Compound	Theory	Remark	log₁₀ J_tun at breakdown [A/cm²]
wz-SiC (thickness t = 10 µm, doping N = 1 × 10¹⁶ cm⁻³)	VASP (mBJ)	an upper limit	-20
20 µm of 2H-BN, doped to 4e15 cm⁻³	VASP (PBE)	an upper limit	-20
InP (thickness 1.06 µm, doping 3e16 cm⁻³)	band-to-band tunnelling in the simulated diode, from HSE06-matched PBE bands	-	-9.35